crystal & symmetry & case & functional & result \\
\hline
tetragonal YLa$_{2}$O$_{2}$ & I4/mmm & uniaxial [100] strain of +3.6% & r2SCAN & density of states N(E) averaged over approximately E$_{F}$ ± 0.2 eV 1.069 states/eV per atom; strain energy 8.603 meV per atom; uniaxial stress (+ tensile, − compressive) 2.606 GPa \\
Ni6CuAgGa4 & I4/mmm & +3% biaxial strain in the (100) plane & r2SCAN & c-axis lattice parameter 18.48 Å; density ρ 8.915 g cm⁻³; avg. NN distance r$_{NN}$ 2.444 Å; shortest center-to-vertex distance in the Ag coordination polyhedron 2.605 Å; maximum first-shell bond length around silver 3.105 Å; strain perpendicular to the (100) plane -2.676 % \\
YNbIr2Sb2 & Pmn21 & - & HSE06 & lattice parameter a 4.476 Å; b 8.969 Å; c-axis lattice parameter 6.326 Å; density ρ 10.59 g cm⁻³; avg. NN distance r$_{NN}$ 2.626 Å \\
θ-TaN & P-6m2 & -1.2% biaxial strain in the (10-10) plane & r2SCAN & density of states N(E) averaged over approximately E$_{F}$ ± 0.2 eV 0.022 states/eV per atom; strain energy 8.209 meV per atom; direction-averaged in-plane stress σ$_{ip}$ (positive for tension) -10.44 GPa \\